{"formula": "CH₃CH₂CH adsorbed on the Al-terminated (110) surface of γ-TiAl", "xc": "rev-vdW-DF2", "shortest bond from adsorbate C to surface Al [Å]": 2.19, "shortest bond from adsorbate C to surface Ti [Å]": 2.26, "shortest bond from adsorbate H to surface Ti [Å]": 1.95, "longest C-H bond length within the adsorbate [Å]": 1.16, "longest C-C bond length within the adsorbate [Å]": 1.56}
{"formula": "oxygen-deficient Mg-doped rutile TiO₂ (1 Ti-site Mg and 1 O vacancy in 8 f.u.)", "case": "most stable candidate in the search, -2% biaxially strained (001) layer with Cm symmetry, rutile prototype axes with b ≥ a", "xc": "r2SCAN+rVV10", "remark": "not checked against measurements; undoped rutile TiO2 comes out much too soft; includes local shifts around the defects", "mean polar displacement of Ti along a [Å]": 0.005, "mean polar displacement of Ti along b [Å]": 0.005, "mean polar displacement of Ti along c [Å]": 0.094}